Calculated properties

Q: What does r2SCAN meta-GGA give for monoclinic Lu4 P2 S3 (Cm, #8)?
A: The mean atomic volume is 23.0 Å³ per atom.

Task: estimate the r2SCAN meta-GGA result for hexagonal Bi1 In2 (P63/mmc, #194).
Answer: density 8.38 g/cm^3, energy relative to the most stable decomposition products 85 meV per atom, E_coh 2.33 eV/atom and D(E_F) 0.42 per eV per atom

Task: estimate the r2SCAN meta-GGA result for monoclinic O5 Tc1 Y2 (C2/m, #12).
Answer: site magnetic moment (max.) 1.25 Bohr magnetons, magnetisation μ_0M 0.00 T and energy by which FM order is favored over the best competing order -191 meV per magnetic atom

Task: estimate the GW (G₀W₀@r2SCAN) result for trigonal S1 Tl2 (P31m, #157) (start: r²SCAN).
Answer: theoretical VBM–CBM gap 1.51 eV
Measurements on S1 Tl2 (R-3) find a band gap of 1.2 eV.

Q: What does DFT (PBE) give for rhombohedral O6 Tm3 Y1 (R-3, #148)?
A: The heat of formation is -3.59 eV/atom.

Task: estimate the derived from r2SCAN and from AFQMC on cohesion (with the RPA's size correction) result for tetragonal Ca1 Ge1 Li2 O4 (I-42m, #121).
Answer: AFQMC cohesive energy density 0.464 eV/Å³

Q: What does r2SCAN meta-GGA give for YAgAl (Imm2)?
A: The mean atomic volume is 21.5 Å³ per atom.

Q: What does r2SCAN meta-GGA give for tetragonal Cu1 Mn1 Ti1 (P4/nmm, #129)?
A: The net magnetic moment μ is 0.00 μ_B/atom.

Q: What does r2SCAN meta-GGA give for triclinic Ag3 F13 K3 (P-1, #2)?
A: The density is 3.68 g/cm^3, the energy relative to the most stable decomposition products is 30 meV per atom and the E_coh is 3.00 eV/atom.

Task: estimate the r2SCAN meta-GGA result for tetragonal H4 Na2 Zn1 (P-421c, #114).
Answer: net magnetic moment μ 0.00 μ_B/atom

Task: estimate the r2SCAN meta-GGA result for monoclinic O6 Sr2 W1 Y1 (P21/c, #14).
Answer: mean atomic volume 13.9 Å³ per atom

Task: estimate the HSE06 hybrid DFT result for AcCuS2 (P21/c).
Answer: theoretical smallest direct gap 2.81 eV

Q: What does r2SCAN+rVV10 give for trigonal K2 O8 Ti1 V2 (P-3m1, #164)?
A: The heat of formation is -2.70 eV/atom.

Task: estimate the r2SCAN+U+rVV10 result for tetragonal Br6 Rb2 V1 (I4/mmm, #139).
Answer: density 4.22 g/cm^3 and energy relative to the most stable decomposition products 3 meV per atom

Q: What does HSEsol give for orthorhombic Cd3 Se4 Tl2 (C222, #21)?
A: The mean atomic volume is 28.0 Å³ per atom.

Task: estimate the r2SCAN meta-GGA result for rhombohedral Al2 Cd1 O6 Th1 (R32, #155).
Answer: heat of formation -3.09 eV/atom